Simulation summary

At the HSE06 level, tetragonal Au<sub>8</sub>NbTi (P4/m, No. 83) (remark: doubtful: it includes the strain energy of another functional's geometry) shows an energy of formation of -0.16 eV/atom.

At the r²SCAN+D3(BJ) level, hexagonal CaBaNH (P6<sub>3</sub>mc, No. 186) shows an energy of formation of -0.65 eV/atom.

According to r²SCAN+rVV10, monoclinic MnHgH<sub>6</sub> (C2/m, No. 12) has an energy of formation of 0.39 eV/atom.

At the optB88-vdW level, HfZr3P4 (P-6m2) (remark: doubtful: it includes the strain energy of another functional's geometry) shows an energy of formation of -1.43 eV/atom.

According to r2SCAN, tetragonal TiZrGe<sub>2</sub>Se<sub>2</sub> (P4mm, No. 99) has an energy of formation of -1.01 eV/atom.

At the PBEsol level, tetragonal CoNiCaC<sub>2</sub> (I-4m2, No. 119) shows an energy of formation of 0.02 eV/atom.

According to LDA, Ca4BiSe2Cl (I4/mmm) has an energy of formation of -1.92 eV/atom.

At the PBEsol level, tetragonal PdZr<sub>2</sub>Si<sub>2</sub> (P4/mbm, No. 127) shows an energy of formation of -1.00 eV/atom.

At the BLYP level, Mo2Ni7 (C2/m) (remark: doubtful: it includes the strain energy of another functional's geometry) shows an energy of formation of 0.02 eV/atom.

At the PET-OMat-S (machine-learned potential) level, tetragonal Al<sub>4</sub>Ni<sub>2</sub>CoNb (P4/mmm, No. 123) shows an energy of formation of -0.44 eV/atom.

At the MS1 level, monoclinic Pb<sub>2</sub>SnSTe<sub>2</sub> (C2/c, No. 15) (remark: doubtful: it includes the strain energy of another functional's geometry) shows an energy of formation of -0.33 eV/atom.

At the r²SCAN-L level, trigonal Sn<sub>3</sub>Ti<sub>2</sub>S<sub>2</sub>Se<sub>8</sub> (P3m1, No. 156) (remark: doubtful: it includes the strain energy of another functional's geometry) shows an energy of formation of -0.74 eV/atom.

According to r²SCAN+rVV10, trigonal TiWSSe<sub>2</sub>Te (P3m1, No. 156) has an energy of formation of -0.80 eV/atom.

According to r2SCAN, monoclinic HfSnSSe<sub>3</sub> (Pm, No. 6) (remark: doubtful: it includes the strain energy of another functional's geometry) has an energy of formation of -0.99 eV/atom.

At the PBEsol level, monoclinic Sn<sub>2</sub>InCu<sub>6</sub> (C2/m, No. 12) shows an energy of formation of 0.06 eV/atom.

According to PBEsol, tetragonal Al<sub>4</sub>GaP<sub>5</sub> (I-4m2, No. 119) has an energy of formation of -0.54 eV/atom.

According to rVV10, UPt4Ag (F-43m) (remark: doubtful: the cells may be in different spin or electronic states, so their differences needn't come from the stated change) has an energy of formation of -0.54 eV/atom.

According to HSE06, tetragonal PbTaBa<sub>2</sub>O<sub>6</sub> (P4/mmm, No. 123) has an energy of formation of -2.40 eV/atom.

At the MACE-MPA-0 (machine-learned potential) level, hexagonal Pt<sub>2</sub>Mo (P6/mmm, No. 191) shows an energy of formation of -0.19 eV/atom.

At the r2SCAN level, SrNiPdSi (P-3m1) shows an energy of formation of -0.59 eV/atom.

According to SCAN, tetragonal ZnAu<sub>2</sub>O<sub>4</sub> (I4<sub>1</sub>/a, No. 88) (remark: doubtful: it includes the strain energy of another functional's geometry) has an energy of formation of -0.66 eV/atom.

At the MACE-MPA-0 (machine-learned potential) level, tetragonal Ga<sub>2</sub>InY<sub>2</sub>N<sub>5</sub> (I4mm, No. 107) shows an energy of formation of -0.57 eV/atom.

At the r²SCAN+rVV10 level, monoclinic Sn<sub>2</sub>TaS<sub>4</sub>Se<sub>2</sub> (C2/m, No. 12) shows an energy of formation of -0.69 eV/atom.

At the optB86b-vdW level, NbRu5PtAl5 (I-4m2) shows an energy of formation of -0.73 eV/atom.